First-principles data

Calculations on the (100) surface of MoPt4 (I4/m) (6.2 Å film) with HISS yield an E_vac − EF of 5.26 eV.
With TASK, we obtain for a neutral lithium antisite on the tantalum site (Li_Ta) in lithium strontium tantalum oxide LiSr3TaO6 (R-3c) (44-atom supercell) a total spin magnetic moment of the cell of 4 μB and a largest single-site spin moment (m_max) of 0.565 μB.
With HSE06, we obtain for intermetallic Mg4Sc6HfZr (I4/mmm) a V/N of 23.7 A^3/atom.
With PBEsol, we obtain for a neutral arsenic-site vacancy (V_As) in monazite-type LaAsO4 (24-atom supercell) a total spin magnetic moment of the cell of 1 μB and a largest single-site spin moment (m_max) of 0.290 μB.
Calculations on Ni3CoW3NbGe4 (Pm) with r²SCAN+rVV10 yield a near-Fermi-level density of states (DOS, window half-width ≈ 0.4 eV) of 0.515 states/eV per atom and a ΔE_mix vs. Pm NbW3Ni4Ge4 and Pm NbW3Co4Ge4 of 7.219 meV per atom.
Calculations on the (11-20) face of barium palladium germanide BaPd2Ge (P63/mmc) (t_film = 10.9 Å) with HSE06 yield a theoretical bandgap of 0.00 eV.
Calculations on the (100) surface of Pd3Ag8 (C2/m) (8.6 Å film) with LDA yield an E_vac − EF of 4.80 eV.
Calculations on Zn3CdSe3Te (R3m) with LDA (remark: doubtful: it includes the strain energy of another functional's geometry) yield an enthalpy of formation of -0.53 eV/atom.
Calculations on strontium incorporated on the barium sublattice (Sr_Ba) (6-fold site) in barium hafnium oxide Ba4HfO6 (R-3c) (substitution level 1/16) with PBEsol yield a substitution energy of -0.60 eV.
Calculations on intermetallic Au6Ag5Cu (Immm) with r²SCAN+rVV10 yield a theoretical bandgap of 0.00 eV.
With HSE06, we obtain for sodium incorporated on the strontium sublattice (Na_Sr) in intermetallic Sr2Al3Sn (R-3m) (substitution level 1/8) (remark: doubtful: it includes the strain energy of another functional's geometry) a substitution energy of 1.01 eV.
Calculations on intermetallic Rh3Sn (111) (Pm-3m) (t_film = 6.8 Å) with r²SCAN yield an average nearest-neighbor distance ⟨dNN⟩ of 2.692 Å, a separation of the film's two opposite outermost atomic planes of 4.675 Å and a shortest interatomic distance of 2.673 Å.
With PBEsol, we obtain for a neutral ytterbium-site vacancy (V_Yb) in ytterbium rhodium arsenide Yb4Rh7As6 (Im-3m) (34-atom supercell) a largest single-site spin moment (m_max) of 0.240 μB.
With r²SCAN, we obtain for intermetallic AgCu2Al4 (Fmm2) a unit-cell edge length a of 3.932 Å, a length of lattice vector b of 3.933 Å, a c-axis length of 26.51 Å, a mass density of 5.555 g/cc, an average nearest-neighbor distance ⟨dNN⟩ of 2.643 Å and an average distance d_avg from Al to the 12 nearest atoms of 2.766 Å.
With PBEsol+DMFT, we obtain for a neutral nitrogen-site vacancy (V_N) in CoScBN (P4/nmm) (32-atom supercell) a largest local d moment surviving at long times in the paramagnet of 0.165 μB and a highest instantaneous on-site magnetic moment of the d electrons of 1.420 μB.
Calculations on mercury incorporated on the thallium sublattice (Hg_Tl) in sodium thallium aluminum fluoride NaTl2AlF6 (Fm-3m) (substitution level 1/8) with MS-B86bl yield a total spin magnetic moment of the cell of 0.999 μB and a largest single-site spin moment (m_max) of 0.520 μB.
With r²SCAN, we obtain for N substituting for O (site 1 of 9) in US2O9 (P-1) (1 in 18) a total spin magnetic moment of the cell of 0.999 μB and a largest single-site spin moment (m_max) of 0.562 μB.
With HSE06, we obtain for the (110) face of zinc titanium oxide ZnTiO3 (Cmc21) (t_film = 11.8 Å) a CBM depth below vacuum of 3.64 eV.
With LDA, we obtain for the (110) surface of Ti3Al7 (C2/m) (15.0 Å film) (remark: doubtful: it includes the strain energy of another functional's geometry) a surface energy σ of 1.96 J/m2.
Calculations on Ag2PbMnCl6 (R-3) with r²SCAN yield an enthalpy of formation of -1.14 eV/atom.
Calculations on potassium incorporated on the strontium sublattice (K_Sr) (9-fold site) in intermetallic Sr5Ag2Zn (Fmmm) (substitution level 1/20) with HSE06 yield a near-Fermi-level density of states (DOS, window half-width ≈ 0.4 eV) of 0.629 states/eV per atom.
Calculations on intermetallic TiAu3Zn2 (110) (P4/mmm) (t_film = 10.8 Å) with r²SCAN+D3(BJ)-ATM yield an E_vac − EF of 4.56 eV.
Calculations on sodium incorporated on the magnesium sublattice (Na_Mg) in In2MgPo4 (I-4) (substitution level 1/5) with AM05 (remark: doubtful: it includes the strain energy of another functional's geometry) yield a substitution energy of 0.64 eV.
Calculations on the (010) surface of CuZnGaSe3 (Cm) (7.9 Å film) with r²SCAN+rVV10 yield an ionization potential of 5.32 eV.
Calculations on a neutral aluminum-site vacancy (V_Al) (next to 4 As) in Al6PAs5 (C222) (48-atom host supercell, chemical potentials taken from the elemental phases) with r²SCAN+D3(BJ) (remark: doubtful: it includes the strain energy of another functional's geometry) yield a formation enthalpy of 4.70 eV.
With HSE06, we obtain for CdZn4Se3Te2 (Imm2) a theoretical lowest direct band-gap energy E_dir of 1.826 eV.
Calculations on the (100) surface of Ag2HgGeSe4 (I-42m) (11.8 Å film) with HSE06 yield a theoretical lowest direct band-gap energy E_dir of 1.605 eV.
Calculations on YTeBr (Pmmn) with mBEEF yield a theoretical bandgap of 1.87 eV.
Calculations on the (100) surface of Au4InSnSb2 (I4/mmm) (11.3 Å film) with MS-B86bl (remark: doubtful) yield a near-Fermi-level density of states (DOS, window half-width ≈ 0.2 eV) of 0.437 states/eV per atom.
With r²SCAN+rVV10, we obtain for a neutral Ta interstitial in Sr2TaNbO6 (P4/mmm) (30-atom cell, from the pure elements) a formation enthalpy of 7.98 eV.
Calculations on Hg3CdSe3Te (R3m) with r²SCAN yield a bulk modulus B0 of 47 GPa.
Calculations on a neutral sulfur-site vacancy (V_S) (site 8 of 10) in tungsten molybdenum sulfide W4MoS10 (R3m) (45-atom supercell) with r²SCAN0 yield a theoretical maximum gap around the Fermi energy of 1.701 eV and a theoretical energy gap between occupied and unoccupied states of 1.701 eV.